{"compound": "Ra2SrMoO6", "space_group": "I4/m", "system": "substrate: MgO(001)", "method": "r²SCAN", "strain at the best simple match to MgO(001) [%]": 2.8, "strain at the best match to MgO(001) that keeps its symmetry [%]": 2.8, "strain at the best simple match to MgO(001) that keeps its symmetry [%]": 2.8, "smallest cell that fits MgO(001) within 2% [Å²]": 150}